Computed values

formula; symmetry; theory; m*_e (∥ layers) [mₑ]; electron effective mass for density of states calculations [mₑ]; CB effective density of states at room temperature [cm^-3]; ΔE to next CB [eV]; effective mass of holes [mₑ]; in-plane m_h* [mₑ]
InAlSe3; C2/m; r²SCAN+rVV10; 0.33; 0.31; 4.3e+18; 0.23; 1.5; 1.2